fragmentation of vapor-phase GeH2(AsH3) on electron capture into a structurally rearranged GeH(AsH3)⁻ ion and a neutral hydrogen atom / ωB97M-V//ωB97X-D3(BJ) (remark: not checked against measurements) / thermochemical threshold energy at 0 K 0.29 eV
reaction CoCl(CO)3(g) + e⁻ → Co(CO)3⁺(g) + Cl⁻(g) + e⁻ / B2GP-PLYP-D3(BJ)//ωB97X-D3(BJ) (remark: not checked against measurements; a ground state's spin is unsure) / thermochemical threshold energy at 0 K 7.22 eV
gas-phase ion-pair formation e⁻ + TeCl(OEt) → TeCl⁻ + OEt⁺ (rearranged) + e⁻ / CCSD(T)//ωB97X-D3(BJ) (remark: not checked against measurements) / thermochemical threshold energy at 0 K 6.31 eV
e + SeO2Br → Br + SeO2+ + 2e (dissociative ionization, gas phase) / PBE0-D3(BJ)//ωB97X-D3(BJ) (remark: not checked against measurements) / thermochemical threshold energy at 0 K 11.96 eV
gas-phase DEA reaction TaO2H + e⁻ → TaO2⁻ + H / ωB97M-V//ωB97X-D3(BJ) (remark: not checked against measurements) / thermochemical threshold energy at 0 K 0.79 eV
gas-phase ion-pair formation e⁻ + CF3CHFCF3 → i-C3F7⁺ + H⁻ + e⁻, parent molecule: 1,1,1,2,3,3,3-heptafluoropropane / r²SCAN-D4//ωB97X-D3(BJ) (remark: not checked against measurements) / thermochemical threshold energy at 0 K 13.42 eV
the gas-phase ion-pair formation e⁻ + TaCl5(PMe3) → TaCl4(PMe3)⁺ + Cl⁻ + e⁻ / B2GP-PLYP-D3(BJ)//ωB97X-D3(BJ) (remark: not checked against measurements) / thermochemical threshold energy at 0 K 6.63 eV
gas-phase electron-impact dissociative ionization Co(CO)(NO)(PF3) + e⁻ → NO⁺ + Co(CO)(PF3) + 2e⁻ / B2GP-PLYP-D3(BJ)//ωB97X-D3(BJ) (remark: not checked against measurements; the double hybrid and the other functionals disagree) / thermochemical threshold energy at 0 K 10.07 eV
the gas-phase dissociative ionization e⁻ + Co(C2H4) → Co⁺ + C2H4 + 2 e⁻ / ωB97M-V//ωB97X-D3(BJ) (remark: not checked against measurements; a ground state's spin is unsure; spin-contaminated) / thermochemical threshold energy at 0 K 8.06 eV
gas-phase ion-pair formation e⁻ + AlBr3(SMe2) → AlBr3⁻ + Me2S⁺ + e⁻ / B2GP-PLYP-D3(BJ)//ωB97X-D3(BJ) (remark: not checked against measurements) / thermochemical threshold energy at 0 K 8.33 eV
the gas-phase dissociative ionization e⁻ + Ir(thd) → Ir⁺ + thd + 2 e⁻, thd: 2,2,6,6-tetramethyl-3,5-heptanedionato / r²SCAN-D4//ωB97X-D3(BJ) (remark: not checked against measurements; includes a large, rough spin-orbit shift; a ground state's spin is unsure) / thermochemical threshold energy at 0 K 12.37 eV
the gas-phase dissociative ionization e⁻ + InMe(NH3) → In(NH3)⁺ + CH3 + 2 e⁻ / B2GP-PLYP-D3(BJ)//ωB97X-D3(BJ) (remark: not checked against measurements) / thermochemical threshold energy at 0 K 7.09 eV
gas-phase DEA reaction RhOBr2 + e⁻ → RhBr2⁻ + O / CCSD(T)//ωB97X-D3(BJ) (remark: not checked against measurements; a large triples correction) / thermochemical threshold energy at 0 K 0.26 eV
gas-phase dissociative electron attachment e⁻ + C6H5Cl → C6H4Cl⁻ (SMILES Clc1[c]cccc1) + H, parent molecule: chlorobenzene / CCSD(T)//ωB97X-D3(BJ) (remark: not checked against measurements) / thermochemical threshold energy at 0 K 3.12 eV
gas-phase dissociative electron attachment e⁻ + Ge(OMe)3 → Ge(OMe)2⁻ + OCH3 / ωB97M-V//ωB97X-D3(BJ) (remark: not checked against measurements) / thermochemical threshold energy at 0 K 1.19 eV
dissociative (e,2e) reaction of gas-phase BaCl2 leading to neutral BaCl and the Cl⁺ ion / r²SCAN-D4//ωB97X-D3(BJ) (remark: not checked against measurements) / thermochemical threshold energy at 0 K 18.06 eV